Computed values

Within PBEsol+D3(BJ), the (10-10) surface of wurtzite CdSe (P63mc) (14.9 Å film) (remark: doubtful: it includes the strain energy of another functional's geometry) is found to have an E_surf of 0.51 J/m^2.
The (010) surface of TaTiO4 (Cmmm) (6.8 Å film) was studied in GGA-PBE (remark: doubtful), where its density of states within about 0.2 eV of the Fermi energy equals 0.325 states/eV per atom and its spin polarisation near the Fermi level equals 70.69 %.
the (010) marcasite-type CoTe₂ surface (9.4 Å thick film) was studied in GGA-PBE, where its electron work function equals 4.76 eV.
The (100) surface of LiGaSSe (Pmn21) (9.7 Å film) was studied in GGA-PBEsol, where its ionization energy equals 5.79 eV.
VPd₃Ni₂Si₂Ge (Pm) was studied in GGA-PBEsol (remark: doubtful: the cell and its end members may not have kept one structure), where its ΔH_mix relative to VPd₃Ni₂Si₃ (Amm2) and VPd₃Ni₂Ge₃ (Amm2) equals -17.81 meV per atom.
Within GGA-PBE, a neutral vacancy on the bismuth sublattice (VBi) in demicheleite-(I) (BiSI) (relative to the pure elements, supercell of 24 atoms) (remark: doubtful: it includes the strain energy of another functional's geometry) is found to have a formation enthalpy of 2.84 eV.
The (11-20) surface of TaNbC2 (P-6m2) (3.7 Å film) was studied in GGA-PBEsol (remark: doubtful: it includes the strain energy of another functional's geometry), where its E_surf equals 2.43 J/m^2.
Within GGA-PBE, ordered Ga₀.₅Sc₀.₅AlBN₃ (Cm) is found to have a directionally averaged hole effective mass (harmonic mean) of 1.315 m₀ and a maximum zone-centre phonon frequency ω_max of the modelled cell of 1002 cm⁻¹.